First-principles data

Q: What does r2SCAN+rVV10 give for RP Sr5Zr4O13 (zero-stress Cmc2_1 structure, axes as in the ideal tetragonal RP cell, a ≤ b) (remark: not checked against measurements)?
A: The average polar displacement of Zr along a is 0.009 Å, the average polar displacement of Zr along b is 0.009 Å, the avg. Zr polar shift ∥ c is 0.000 Å and the ionic polarization calculated from formal charges is 3.1 μC/cm2.

Task: estimate the PBEsol result for Ba-deficient perovskite BaZrO3 with 1 Ba-site vacancy and 2 Ba-site Y per 8 f.u. (lowest-energy configuration found, zero stress, Pmm2, pseudocubic axes a ≤ b ≤ c) (remark: not checked against measurements; includes local shifts around the defects).
Answer: average polar displacement of Zr along a 0.090 Å, average polar displacement of Zr along b 0.000 Å and avg. Zr polar shift ∥ c 0.000 Å